We ran PBEsol on CoNi₂Ru (P3m1, No. 156) and found that its Drude plasma frequency for light polarized along c is 4.734 eV, its orientation-averaged ρλ product is 6.101 10⁻¹⁶ Ω m², its product of resistivity and electron mean free path in the ab plane is 5.364 10⁻¹⁶ Ω m² and its ρλ figure of merit for c-axis transport is 8.411 10⁻¹⁶ Ω m².
When LiRhIn₂ (Fm3̄m, No. 225) is calculated with r²SCAN, the density ρ is 8.348 g/cm^3, the mean NN distance is 2.799 Å, the cell length a is 6.464 Å and the mean bond length between the In site and its 8 nearest neighbours is 2.799 Å.
We ran PBE on Sc₃La (Fm3̄m, No. 225) and found that its density ρ is 4.121 g/cm^3, its mean NN distance is 3.297 Å, its cell length a is 7.613 Å and its mean bond length between the Sc site and its 8 nearest neighbours is 3.297 Å.
When ordered Ta₀.₇₅Nb₀.₂₅C (Pmm2, No. 25) is calculated with LDA, the N(E) within ~0.2 eV of EF is 0.786 states/eV per atom.